Computed values

r²SCAN+rVV10 shifted to the HSE06 gap run on C10H8N2 in P21/c, monoclinic finished: onset of direct absorption at 1 per μm = 4.03 eV, calculated onset above band gap = 0.00 eV, onset of direct absorption at 10 per μm = 4.11 eV, direct absorption at 589 nm = 0.00 per μm, efficiency of an ideal solar cell 0.5 μm thick by direct absorption = 0.0 %
DFT (r2SCAN) run on La2HfZrP4 in P2/m, monoclinic finished: electrons per atom (filled shells, La 5d) = 2.1, electrons per atom (filled shells, La 4f) = 0.2, band centre from the Fermi level (filled shells, La 4f) = -2.06 eV, electrons per atom (filled shells, Hf 5d) = 2.8, electrons per atom (filled shells, Zr 4d) = 2.9, electrons per atom (filled shells, P 3p) = 3.8
DFT (r2SCAN) run on Ca2N in Fd-3m, cubic finished: field gradient Vzz (Ca) = 0.75 ×10²¹ V/m², field gradient's asymmetry (Ca) = 0.00, quadrupole coupling size (Ca) = 0.738 MHz, highest NQR line (Ca) = 0.158 MHz, field gradient Vzz (N) = -1.01 ×10²¹ V/m², field gradient's asymmetry (N) = 0.00
DFT (r2SCAN) run on Fe4Pd5Pt2 in C2/m, monoclinic finished: formation energy = -0.19 eV/atom
DFT (r2SCAN) run on NiRhSn2 in P-3m1, trigonal finished: unscreened plasma energy of free electrons = 6.78 eV, least unscreened plasma energy over polarisations = 4.80 eV, lowest plasmon = 15.13 eV, plasmonic quality −ε1/ε2 at 633 nm = 0.69, sunlight absorbed by an opaque piece = 36 %, daylight through a 10 nm film = 39 %
DFT (r2SCAN) run on Zr2ZnP in Amm2, orthorhombic finished: electrons per atom (filled shells, Zr 4d) = 3.3, band centre from the Fermi level (filled shells, Zr 4d) = -2.04 eV, electrons per atom (filled shells, Zn 3d) = 9.9, band centre from the Fermi level (filled shells, Zn 3d) = -7.70 eV, electrons per atom (filled shells, P 3p) = 3.9, band centre from the Fermi level (filled shells, P 3p) = -4.32 eV
DFT (r2SCAN) run on ZrPtSi in Pnma finished: bulk modulus = 196 GPa
r²SCAN+rVV10 run on Sr2Ca4Bi3F2 in I4/mmm, tetragonal (remark: metallic, and in good metals electrons carry most of the heat) finished: bulk over shear modulus = 1.64, longitudinal sound speed = 3.75 km/s, transverse sound speed = 2.17 km/s, mean sound speed = 2.41 km/s, Debye temperature = 237 K, minimum lattice thermal conductivity = 0.49 W/(m K)
r²SCAN+rVV10 shifted to the HSE06 gap run on MgSbO2Cl in P21/m finished: onset of direct absorption at 1 per μm = 4.77 eV, calculated onset above band gap = 0.47 eV, onset of direct absorption at 10 per μm = 5.04 eV, direct absorption at 589 nm = 0.00 per μm, efficiency of an ideal solar cell 0.5 μm thick by direct absorption = 0.0 %
DFT (r2SCAN) run on MnNiRh14 in P4/mmm, tetragonal finished: states at the Fermi level per eV per atom of its element (Mn 3d) = 0.55, states at the Fermi level per eV per atom of its element (Ni 3d) = 1.16, states at the Fermi level per eV per atom of its element (Rh 4d) = 1.19
DFT (r2SCAN) run on CaZrP in P4/nmm, tetragonal finished: permittivity at 633 nm (ε1) = 2.6, permittivity at 633 nm (ε2) = 10
r²SCAN+rVV10 run on Ba5VN5 in C2/m, monoclinic finished: formation energy = -1.03 eV/atom
r²SCAN+U run on NaPu2F8 in P-1, triclinic finished: magnetisation = 0.69 T, spin polarisation at Fermi level = 100 %
DFT (r2SCAN) run on Ta2Ni3S8 in Pbam, orthorhombic finished: electron density of states mass = 2.0 m_e, effective density of conduction states at 300 K = 6.9e+19 per cm³, distance to the next conduction band = 0.00 eV, hole mass = 2.6 m_e, hole density of states mass = 4.5 m_e, effective density of valence states at 300 K = 2.4e+20 per cm³
DFT (r2SCAN) run on ZrRu6Ga5 in Cmmm, orthorhombic finished: electrons per atom (filled shells, Zr 4d) = 2.9, band centre from the Fermi level (filled shells, Zr 4d) = -2.80 eV, electrons per atom (filled shells, Ru 4d) = 7.4, band centre from the Fermi level (filled shells, Ru 4d) = -2.08 eV, electrons per atom (filled shells, Ga 4s) = 1.0, band centre from the Fermi level (filled shells, Ga 4s) = -7.29 eV
r²SCAN+U run on Cu4MnCl6F in F-43m, cubic finished: electrons per atom (filled shells, F 2p) = 5.7, band centre from the Fermi level (filled shells, F 2p) = -6.00 eV